[DFT (PBEsol)] MnFeSeTe (Pmm2): density of states N(E) averaged over approximately EF ± 0.2 eV = 0.533 states/eV per atom, Fermi velocity averaged over the Fermi surface = 3.531 10⁵ m/s, spin polarisation in the vicinity of the Fermi level = 21.28 %, largest local spin magnetic moment μ_spin = 2.080 μ_B
[DFT (PBEsol)] Al₄Ni₄CoMn (P4mm): density of states N(E) averaged over approximately EF ± 0.2 eV = 0.495 states/eV per atom, spin polarisation in the vicinity of the Fermi level = 4.74 %, largest local spin magnetic moment μ_spin = 3.122 μ_B
[DFT (PBE)] MnSi (P213), on the lattice of RhSi: density of states N(E) averaged over approximately EF ± 0.2 eV = 0.640 states/eV per atom, spin polarisation in the vicinity of the Fermi level = -3.06 %, largest local spin magnetic moment μ_spin = 2.064 μ_B [expt.: unstrained MnSi (cubic B20, P213): ordered moment 0.4 μB (for Mn, helimagnetic ordered state)]
[rSCAN] WHf₃C₄ (Pm-3m): density of states N(E) averaged over approximately EF ± 0.2 eV = 0.279 states/eV per atom
[DFT-LDA] Ba₃P (P6₃/mcm), pressure: 6 GPa (remark: doubtful): density of states N(E) averaged over approximately EF ± 0.2 eV = 0.765 states/eV per atom
[DFT (PBE)] MnNb₂Si₆ (C222), biaxial ε∥ = +2%, (001) plane: density of states N(E) averaged over approximately EF ± 0.2 eV = 0.250 states/eV per atom, spin polarisation in the vicinity of the Fermi level = -43.56 %, largest local spin magnetic moment μ_spin = 1.084 μ_B, strain energy = 11.10 meV per atom, mean in-plane stress σ∥ (positive = tensile) = 6.367 GPa
[DFT (PBEsol)] Zn3As2 (Pn-3m), on the lattice of Zn3P2: density of states N(E) averaged over approximately EF ± 0.2 eV = 0.141 states/eV per atom
[RPBE] face-centered cubic gold, pressure: 5 GPa: density of states N(E) averaged over approximately EF ± 0.2 eV = 0.281 states/eV per atom, Fermi velocity averaged over the Fermi surface = 13.77 10⁵ m/s
[GFN1-xTB (tight binding)] Ge (germanium), 2D slab: density of states N(E) averaged over approximately EF ± 0.2 eV = 0.086 states/eV per atom, average in-plane Young's modulus Y2D = 48.45 N/m
[DFT (r2SCAN)] Nb2CSi (Pmmn), at 12 GPa: density of states N(E) averaged over approximately EF ± 0.2 eV = 0.530 states/eV per atom
[DFT (PBE)] NbTaS₅ (Amm2): density of states N(E) averaged over approximately EF ± 0.2 eV = 0.583 states/eV per atom
[DFT (r2SCAN)] LiPt7 (Fm-3m): density of states N(E) averaged over approximately EF ± 0.2 eV = 1.065 states/eV per atom
[optB86b-vdW] ordered In₀.₇₅Ga₀.₂₅ (Cmmm): density of states N(E) averaged over approximately EF ± 0.2 eV = 0.448 states/eV per atom
[PW91] PbSn₂Si (P3m1), pressure: 4.5 GPa: density of states N(E) averaged over approximately EF ± 0.2 eV = 0.233 states/eV per atom, Fermi velocity averaged over the Fermi surface = 4.760 10⁵ m/s
[DFT-LDA] rock salt scandium monoantimonide (Fm-3m), uniaxial strain ∥ [001]: -1%: density of states N(E) averaged over approximately EF ± 0.2 eV = 0.187 states/eV per atom, Fermi velocity averaged over the Fermi surface = 6.999 10⁵ m/s, strain energy = 1.431 meV per atom, longitudinal stress in uniaxial tension (+) or compression (−) = -1.865 GPa
[DFT (PBE)] CoPd (R-3m), +1.5% biaxial strain in the (10-10) plane, other dimensions held: density of states N(E) averaged over approximately EF ± 0.2 eV = 1.228 states/eV per atom, Fermi velocity averaged over the Fermi surface = 3.271 10⁵ m/s, spin polarisation in the vicinity of the Fermi level = -76.28 %, largest local spin magnetic moment μ_spin = 1.958 μ_B, strain energy = 7.471 meV per atom, mean in-plane stress σ∥ (positive = tensile) = 5.743 GPa [expt.: unstrained CoPd (phase not stated): ordered moment 1.97 μB (for Co, neutron diffraction)]